Computed values

With transition-state theory on ωB97M-V//r²SCAN+rVV10, we obtain for the reaction HfCl4 → HfCl3* + Cl* at a full inhibitor layer of butylamine (bound by BuNH2 + OH* → C4H10N* + H2O; 4.2 per nm²) on amorphous HfO2 with 6.7 OH per nm² (1.19 nm² cell, gas at 10 Pa) (remark: not checked against measurements; from a constrained structure, not a true saddle; one patch of a glass that a learned potential made; other bonds change too; the product can fall back, so it assumes a further step that takes 1 s; with estimated vibrations) a log10 of the net rate per site in s⁻¹, ignoring competing reactions (150 °C) of 4.2, a log10 of the net rate per site in s⁻¹, ignoring competing reactions (250 °C) of 4.1 and a log10 of the net rate per site in s⁻¹, ignoring competing reactions (350 °C) of 4.0.
With transition-state theory on ωB97M-V//r²SCAN+rVV10, we obtain for the reaction O-H* + Ir(acac)3 → O-Ir(acac)2* + Hacac (Ir(acac)3 = tris(acetylacetonato)iridium) at a full inhibitor layer of (dimethylamino)trimethylsilane (bound by SiMe3(NMe2) + H* → SiC3H9* + C2H7N; 2.8 per nm²), less one molecule per cell, on amorphous SiO2 surface with an OH density of 4.1 nm⁻² (at a gas pressure of 10 Pa, in a 1.45 nm² simulation cell) (remark: not checked against measurements; from a constrained structure, not a true saddle; one patch of a glass that a learned potential made; the slab has a lower form; the top may be a constrained point on the way into the layer; with estimated vibrations) a log10 of the net rate per site in s⁻¹, ignoring competing reactions (150 °C) of -15.6, a log10 of the net rate per site in s⁻¹, ignoring competing reactions (250 °C) of -13.5 and a log10 of the net rate per site in s⁻¹, ignoring competing reactions (350 °C) of -12.1.
With transition-state theory on r²SCAN+rVV10, we obtain for the reaction N-H* + Ru(EtCp)2 → N-Ru(EtCp)* + EtCpH (Ru(EtCp)2 = bis(ethylcyclopentadienyl)ruthenium) at a full inhibitor layer of CF3COOH (bound by CF3COOH + NH2* → C2O2F3* + NH3; 3.4 per nm²) on non-crystalline Si3N4 with 4.3 surface NH2 and 4.3 surface NH per square nanometer (at a gas pressure of 10 Pa, in a 1.16 nm² simulation cell) (remark: not checked against measurements; its edge-sharing tetrahedra may be unusually reactive; one patch of a glass that a learned potential made; the slab has a lower form; with estimated vibrations) a log10 of the net rate per site in s⁻¹, ignoring competing reactions (150 °C) of -39.5, a log10 of the net rate per site in s⁻¹, ignoring competing reactions (250 °C) of -32.3 and a log10 of the net rate per site in s⁻¹, ignoring competing reactions (350 °C) of -27.3.
Calculations on the reaction Hf(NMe2)4 → Hf(NMe2)3* + NMe2* (Hf(NMe2)4 = tetrakis(dimethylamido)hafnium) at a full inhibitor layer of ethanethiol (bound by EtSH → C2H5S* + ½ H2; 6.3 per nm²), less one molecule per cell, on clean ruthenium (0001) surface (at a gas pressure of 10 Pa, in a 1.57 nm² simulation cell) with transition-state theory on r²SCAN+rVV10 (remark: not checked against measurements; a structure isn't fully relaxed; from a constrained structure, not a true saddle; the final products' energy is unknown; the inhibitors move aside, over an unknown barrier; with estimated vibrations) yield a log10 of the net rate per site in s⁻¹, ignoring competing reactions (150 °C) of -38.5, a log10 of the net rate per site in s⁻¹, ignoring competing reactions (250 °C) of -32.4 and a log10 of the net rate per site in s⁻¹, ignoring competing reactions (350 °C) of -28.3.
Calculations on the reaction O-H* + MoO2Cl2 → O-MoO2Cl* + HCl at a full inhibitor layer of hexafluoroacetylacetone (enol) (bound by Hhfac + OH* → C5HO2F6* + H2O; 2.7 per nm²) on amorphous Al2O3 surface with an OH density of 7.2 nm⁻² (at a gas pressure of 10 Pa, in a 1.11 nm² simulation cell) with transition-state theory on rev-vdW-DF2//r²SCAN+rVV10 (remark: not checked against measurements; one patch of a glass that a learned potential made; the slab has a lower form; with estimated vibrations) yield a log10 of the net rate per site in s⁻¹, ignoring competing reactions (250 °C) of -12.4, a log10 of the net rate per site in s⁻¹, ignoring competing reactions (400 °C) of -9.9 and a log10 of the net rate per site in s⁻¹, ignoring competing reactions (550 °C) of -8.2.
Calculations on the reaction MoOCl4 → MoOCl3* + Cl* at a full inhibitor layer of acetylacetone (enol) (bound by Hacac → C5H7O2* + ½ H2; 2.7 per nm²), less one molecule per cell, on bare W(110) (1.48 nm² cell, gas at 10 Pa) with transition-state theory on optB88-vdW//r²SCAN+rVV10 (remark: not checked against measurements; other bonds change too; the product can fall back, so it assumes a further step that takes 1 s; with estimated vibrations) yield a log10 of the net rate per site in s⁻¹, ignoring competing reactions (250 °C) of 0.6, a log10 of the net rate per site in s⁻¹, ignoring competing reactions (400 °C) of 0.5 and a log10 of the net rate per site in s⁻¹, ignoring competing reactions (550 °C) of 0.4.
Calculations on the reaction Ru(tmm)(CO)3 → Ru(tmm)(CO)2* + CO (Ru(tmm)(CO)3 = tricarbonyl(trimethylenemethane)ruthenium) at a full inhibitor layer of ethanol (bound by EtOH + OH* → C2H5O* + H2O; 4.1 per nm²), less one molecule per cell, on amorphous TiO2 surface with an OH density of 4.1 nm⁻² (at a gas pressure of 10 Pa, in a 1.46 nm² simulation cell) with transition-state theory on r²SCAN+rVV10 (remark: not checked against measurements; an unconfirmed saddle; one patch of a glass that a learned potential made; with estimated vibrations) yield a log10 of the net rate per site in s⁻¹, ignoring competing reactions (150 °C) of -14.6, a log10 of the net rate per site in s⁻¹, ignoring competing reactions (250 °C) of -12.0 and a log10 of the net rate per site in s⁻¹, ignoring competing reactions (350 °C) of -10.2.
With transition-state theory on optB88-vdW//r²SCAN+rVV10, we obtain for the reaction Mo(MeCp)(CO)2(NO) → Mo(MeCp)(CO)2(NO)* (between the inhibitors; Mo(MeCp)(CO)2(NO) = dicarbonyl(methylcyclopentadienyl)(nitrosyl)molybdenum) at a full inhibitor layer of (dimethylamino)trimethylsilane (bound by SiMe3(NMe2) → SiC5H14N* + ½ H2; 2.0 per nm²) on clean molybdenum (110) surface (at a gas pressure of 10 Pa, in a 1.54 nm² simulation cell) (remark: not checked against measurements; from a constrained structure, not a true saddle; the inhibitors move aside, over an unknown barrier; the top may be a constrained point on the way into the layer; with estimated vibrations) a log10 of the net rate per site in s⁻¹, ignoring competing reactions (150 °C) of 0.1, a log10 of the net rate per site in s⁻¹, ignoring competing reactions (250 °C) of -0.3 and a log10 of the net rate per site in s⁻¹, ignoring competing reactions (350 °C) of -0.5.
With transition-state theory on r²SCAN+rVV10, we obtain for the reaction [C4H9S]* + Zr(NMe2)4 → NMe2* + [C4H9S]Zr(NMe2)3 (Zr(NMe2)4 = tetrakis(dimethylamido)zirconium) at a full inhibitor layer of butanethiol (bound by BuSH → C4H9S* + ½ H2; 5.6 per nm²), less one molecule per cell, on bare TiN(100) surface (at a gas pressure of 10 Pa, in a 1.78 nm² simulation cell) (remark: not checked against measurements; a higher saddle may lie on the way; from a constrained structure, not a true saddle; its electronic state is in doubt; other bonds change too; the reference layer relaxed to a lower form; with estimated vibrations) a log10 of the net rate per site in s⁻¹, ignoring competing reactions (150 °C) of -36.7, a log10 of the net rate per site in s⁻¹, ignoring competing reactions (250 °C) of -31.2 and a log10 of the net rate per site in s⁻¹, ignoring competing reactions (350 °C) of -27.4.
Calculations on the reaction Ru(tmm)(CO)3 → Ru(tmm)(CO)2* + CO* (Ru(tmm)(CO)3 = tricarbonyl(trimethylenemethane)ruthenium) at a full inhibitor layer of hexafluoroacetylacetone (enol) (bound by Hhfac → C5HO2F6* + ½ H2; 2.7 per nm²) on clean copper (111) surface (at a gas pressure of 10 Pa, in a 1.48 nm² simulation cell) with transition-state theory on r²SCAN+rVV10 (remark: not checked against measurements; a higher saddle may lie on the way; a product has no bond to the surface, and might desorb; from a constrained structure, not a true saddle; the inhibitors move aside, over an unknown barrier; the product can fall back, so it assumes a further step that takes 1 s; with estimated vibrations) yield a log10 of the net rate per site in s⁻¹, ignoring competing reactions (150 °C) of -23.4, a log10 of the net rate per site in s⁻¹, ignoring competing reactions (250 °C) of -21.5 and a log10 of the net rate per site in s⁻¹, ignoring competing reactions (350 °C) of -20.1.
Calculations on the reaction [C2H5O]* + MoO2Cl2 → Cl* + [C2H5O]MoO2Cl at a full inhibitor layer of ethanol (bound by EtOH + OH* → C2H5O* + H2O; 3.4 per nm²), less one molecule per cell, on a-WO3 surface (4.1 OH nm⁻²) representing the native oxide of tungsten (at a gas pressure of 10 Pa, in a 1.46 nm² simulation cell) with transition-state theory on optB88-vdW//r²SCAN+rVV10 (remark: not checked against measurements; from a constrained structure, not a true saddle; one patch of a glass that a learned potential made; the true top may be higher; with estimated vibrations) yield a log10 of the net rate per site in s⁻¹, ignoring competing reactions (250 °C) of -3.7, a log10 of the net rate per site in s⁻¹, ignoring competing reactions (400 °C) of -3.0 and a log10 of the net rate per site in s⁻¹, ignoring competing reactions (550 °C) of -2.6.
Calculations on the reaction O-[C3H9Si]* + Zr(NMe2)4 → O-Zr(NMe2)3* + [C3H9Si]NMe2 (Zr(NMe2)4 = tetrakis(dimethylamido)zirconium) at a full inhibitor layer of (dimethylamino)trimethylsilane (bound by SiMe3(NMe2) + H* → SiC3H9* + C2H7N; 3.0 per nm²) on hydroxylated m-ZrO2(-111) surface (4.5 bridging OH/nm²) (at a gas pressure of 10 Pa, in a 1.33 nm² simulation cell) with transition-state theory on HSE06-D3(BJ)//r²SCAN+rVV10 (remark: not checked against measurements; a higher saddle may lie on the way; from a constrained structure, not a true saddle; with estimated vibrations) yield a log10 of the net rate per site in s⁻¹, ignoring competing reactions (150 °C) of -42.6, a log10 of the net rate per site in s⁻¹, ignoring competing reactions (250 °C) of -36.0 and a log10 of the net rate per site in s⁻¹, ignoring competing reactions (350 °C) of -31.6.